Computed values

r2SCAN+rVV10 predicts that the band of the O-H stretch of hydrogen-bonded OH bonded to Hf and Si (one mode per cell) at the reacting site after the step O-SiMe3* + HfCl4 → O-HfCl3* + SiMe3Cl (earlier: SiMe3(NMe2) binds at O-H and loses NMe2 as HNMe2) on α-cristobalite SiO2(101) with 4.9 single silanols per nm² (1.6 nm² cell) (remark: such values missed their lab check in r2SCAN+rVV10; the product may have lower forms) has a harmonic wavenumber of 3536 cm-1 and a harmonic wavenumber with D in place of H of 2576 cm-1. r2SCAN+rVV10 predicts that the band of the O-H stretch of weakly hydrogen-bonded OH bonded to two Hf (the higher in wavenumber of 2 such; 2 modes per cell) at the reacting site before the step O-H* + O-HfCl3* → (O)2HfCl2* + HCl (earlier: HfCl4 binds at O-H and loses Cl as HCl) on a-HfO2 with 6.7 surface OH sites per nm² (computational cell 1.2 nm² in area) (remark: such values missed their lab check in r2SCAN+rVV10; one small patch, and a learned potential made the glass) has a harmonic wavenumber (intensity-weighted mean) of 3738 cm-1 and a harmonic wavenumber with D in place of H of 2720 cm-1. r2SCAN gives the F–B complex (F_i–B_Ga) in gallium mononitride (charge 0, C1 but nearly Cs symmetry, local vibrational mode: the 4th highest of 7) (remark: may lie within the host's longitudinal optical band) a harmonic wavenumber of 760 cm-1 and a harmonic wavenumber (¹⁰B in place of ¹¹B at the defect's B) of 776 cm-1. RPBE at r2SCAN's lattice gives Si on Hf's site next to interstitial O in HfZrO4 (space group Pc) (polar orthorhombic phase, Hf and Zr in alternate (001) planes, charge +2, at a 4-fold site of O, C1 symmetry, local vibrational mode: the 2nd highest of 5) (remark: its lab check passed, but had no case like this) a harmonic wavenumber of 904 cm-1. PBEsol predicts that the band of the P-Zn stretch of Zn bonded to C and P (mixed with the motion of the slab's own bonds; one mode per cell) at the reacting site after the step Zn(CH3)2(g) + H* → ZnCH3* + CH4(g) (at a surface P atom; with one H on each dimer) on H-covered In0.5Ga0.5P(001)-2×2 (1.3 nm² cell) (remark: the product may have lower forms) has a harmonic wavenumber of 379 cm-1. PBEsol gives the band of the antisymmetric N-H stretch of NH2 bonded to Hf (one mode per cell) at the reacting site before the step N-HfCl2(NH2)* + NH3 → N-HfCl(NH2)2* + HCl (earlier: HfCl4 binds at N-H and loses Cl as HCl, then NH3 replaces the grafted group's Cl with NH2, releasing HCl) on β-Si3N4(0001) surface terminated with 6.0 NH2 and 6.0 NH per nm² (computational cell 1.5 nm² in area) (remark: such values missed their lab check in r2SCAN+rVV10) a harmonic wavenumber of 3442 cm-1. rev-vdW-DF2 gives the band of the Hf-Cl stretch of Cl bonded to Hf (the lower in wavenumber of 2 such; one mode per cell) at the reacting site before the step O-H* + O-HfCl3* → (O)2HfCl2* + HCl (earlier: HfCl4 binds at O-H and loses Cl as HCl) on amorphous InGaZnO4 with 6.9 OH per nm² (1.2 nm² cell) (remark: such values missed their lab check in r2SCAN+rVV10; one small patch, and a learned potential made the glass; less sure, as it couples to atoms that were held) a harmonic wavenumber of 309 cm-1. r2SCAN+rVV10 predicts that the band of the symmetric C-H stretch of CH3 bonded to C (3 modes per cell) at the reacting site after the step N-H* + Hf(NEtMe)4 → N-Hf(NEtMe)3* + HNEtMe on Si(100)-(2×1), with one NH2 and one H on each dimer, and every NH2 on the same side of the row (1.2 nm² cell) (remark: the product may have lower forms) has a harmonic wavenumber (intensity-weighted mean) of 3004 cm-1, an anharmonic wavenumber (Morse estimate) of 2874 cm-1 and a harmonic wavenumber with D in place of H of 2159 cm-1. r2SCAN+rVV10 gives the band of the bend of OH bonded to two Al (the 3rd highest in wavenumber of 4 such; 4 modes per cell) at the reacting site after the step O-H* + MoCl5 → O-MoCl4* + HCl on OH-terminated α-Al2O3(0001) with 15.3 bridging OH nm⁻² (computational cell 1.4 nm² in area) (remark: such values missed their lab check in r2SCAN+rVV10; the product may have lower forms) a harmonic wavenumber (intensity-weighted mean) of 889 cm-1 and a harmonic wavenumber with D in place of H of 656 cm-1. r2SCAN+rVV10 gives the band of the torsion of CH3 bonded to N (mixed with the W-N stretch of N bonded to two C and two W; one mode per cell) at the reacting site after the step SiMe3(NMe2) → SiMe3* + NMe2* on W(110)-(2×1)-O with O in threefold hollows at half-monolayer coverage (computational cell 1.1 nm² in area) (remark: such values missed their lab check in r2SCAN+rVV10; the product may have lower forms; less sure, as it couples to atoms that were held) a harmonic wavenumber of 340 cm-1 and a harmonic wavenumber with D in place of H of 293 cm-1. r2SCAN+rVV10 gives the band of the bend of OH bonded to Si (mixed with the Si-O stretch of OH bonded to Si; motion of the slab's own bonds; one mode per cell) at the reacting site before the step O-H* + Hf(NMe2)4 → O-Hf(NMe2)3* + HNMe2 on Si0.5Ge0.5(100) bearing OH at the Si end and H at the Ge end of each dimer, zigzagging along the dimer row (computational cell 1.2 nm² in area) (remark: one random arrangement of the alloy) a harmonic wavenumber of 892 cm-1. HSE06 gives C on Ge's site next to N on Ge's site in diamond-cubic Ge (space group Fd-3m) (at the measured lattice, charge -3, C1 symmetry, local vibrational mode: the highest of 5, mainly a stretch of C-N) a harmonic wavenumber (64-site cell, one k-point) of 1716 cm-1. r2SCAN+rVV10 gives the band of the bend of OH bonded to Hf and Zr (mixed with the Hf-O stretch of O bonded to Hf and Zr; bend of OH bonded to Zr; the 2nd highest in wavenumber of 3 such; one mode per cell) at the reacting site after the step O-HfCl3* + H2O → O-HfCl2(OH)* + HCl (earlier: HfCl4 binds at O-H and loses Cl as HCl) on hydroxylated (-111) surface of monoclinic ZrO2 with 4.5 bridging OH groups per nm² (computational cell 1.3 nm² in area) (remark: such values missed their lab check in r2SCAN+rVV10; the product may have lower forms) a harmonic wavenumber of 741 cm-1. RPBE at r2SCAN's lattice gives the H–Y complex (H_i–Y_Ge) in α-quartz germanium(IV) oxide (space group P3121) (charge 0, C1 symmetry, local vibrational mode: the 3rd highest of 4, mostly of atoms other than the defect's H, in a phonon gap) (remark: its lab check passed, but had no case like this) a harmonic wavenumber (72-site cell, one k-point) of 648 cm-1. r2SCAN predicts that N on S's site next to a vacancy of S in 2H-MoS2 (space group P63/mmc) (2H polytype, at the measured lattice, charge -1, C3v symmetry, local vibrational mode: the highest of 2, 2-fold degenerate) has a harmonic wavenumber of 657 cm-1, a harmonic wavenumber (from the fewer displacements used to compare functionals) of 661 cm-1 and a harmonic wavenumber (¹⁵N in place of ¹⁴N at the defect's N) of 637 cm-1. PBEsol at r2SCAN's lattice gives the H–Zr complex (H_i–Zr_Ga) in β-gallium sesquioxide (space group C2/m) (charge 0, at a 6-fold site of Ga, Cs symmetry, local vibrational mode: the 3rd highest of 3) a harmonic wavenumber (80-site cell, one k-point) of 1110 cm-1. r2SCAN predicts that the F–Sc complex (F_i–Sc_Si) in 4H-carborundum (space group P63mc) (4H polytype, charge -2, Cs symmetry, local vibrational mode: the highest of 4, mostly of atoms other than the defect's F) has a harmonic wavenumber of 1056 cm-1 and a harmonic wavenumber (¹³C in place of ¹²C at a C 2.24 Å from the defect's F) of 1022 cm-1. RPBE at r2SCAN's lattice predicts that the Si–N complex (Si_Al–N_O) in rhombohedral perovskite lanthanum aluminium oxide (charge +4, C1 symmetry, local vibrational mode: the 2nd highest of 5 found about its light atoms) (remark: its lab check passed, but had no case like this) has a harmonic wavenumber of 1002 cm-1. r2SCAN+rVV10 gives the band of the antisymmetric Ru-O stretch of O bonded to In and three Ru (2 modes per cell) at the reacting site after the step InMe3 → InMe2* + Me* on Ru(0001) with a (2×2) O adlayer at quarter-monolayer coverage in hcp hollows (computational cell 1.0 nm² in area) (remark: such values missed their lab check in r2SCAN+rVV10; the product may have lower forms) a harmonic wavenumber (intensity-weighted mean) of 381 cm-1 and a harmonic wavenumber with D in place of H of 380 cm-1. r2SCAN predicts that the N–Y complex (N_i–Y_Al) in aluminium nitride (charge -1, Cs symmetry, local vibrational mode: the highest of 2) has a harmonic wavenumber of 1142 cm-1, a harmonic wavenumber (¹⁵N in place of ¹⁴N at the defect's N) of 1126 cm-1 and a harmonic wavenumber (¹⁵N in place of ¹⁴N at an N 1.49 Å from the defect's N) of 1126 cm-1. PBEsol gives the band of the umbrella of CH3 bonded to C (mixed with the antisymmetric deformation of CH3 bonded to C; the higher in wavenumber of 2 such; one mode per cell) at the reacting site after the step ZnEt2 → ZnEt* + Et* on bare Mo(110) (1.1 nm² cell) (remark: such values missed their lab check in r2SCAN+rVV10; the product may have lower forms) a harmonic wavenumber of 1560 cm-1. PBEsol gives the band of the antisymmetric Mo-Cl stretch of Cl bonded to Co and Mo (one mode per cell) at the reacting site after the step MoCl5 → MoCl4* + Cl* on bare cobalt (0001) substrate (computational cell 0.8 nm² in area) (remark: such values missed their lab check in r2SCAN+rVV10; the product may have lower forms) a harmonic wavenumber of 318 cm-1. PBEsol predicts that the band of the antisymmetric deformation of CH3 bonded to C (mixed with the bend of CH bonded to two C and Pt; one mode per cell) at the reacting site after the step Pt(MeCp)Me3 → Pt(MeCp)Me2* + Me* on bare Ir(111) (1.0 nm² cell) (remark: such values missed their lab check in r2SCAN+rVV10; other bonds also changed, which the equation doesn't show; the product may have lower forms) has a harmonic wavenumber of 1362 cm-1. PBEsol at r2SCAN's lattice gives a C-for-O substitution in rutile tin(IV) oxide (charge -1, C2v symmetry, local vibrational mode: the only one, mainly a stretch of Sn-C) (remark: its lab check passed, but had no case like this) a harmonic wavenumber of 881 cm-1. HSE06 at r2SCAN's lattice predicts that the Si–Ga complex (Si_In–Ga_In) in bixbyite diindium trioxide (charge +1, C1 symmetry, local vibrational mode: the 3rd highest of 4 found about its light atoms) (remark: its lab check passed, but had no case like this) has a harmonic wavenumber of 751 cm-1. PBEsol gives the band of the antisymmetric Mo-Cl stretch of Cl bonded to Al and Mo (mixed with the antisymmetric Al-Mo stretch of Mo bonded to four Al and four Cl; Al-Cl stretch of Cl bonded to Al and Mo; one mode per cell) at the reacting site after the step MoCl5 → MoCl4* + Cl* on bare aluminum (111) substrate (computational cell 1.1 nm² in area) (remark: such values missed their lab check in r2SCAN+rVV10; the product may have lower forms) a harmonic wavenumber of 329 cm-1.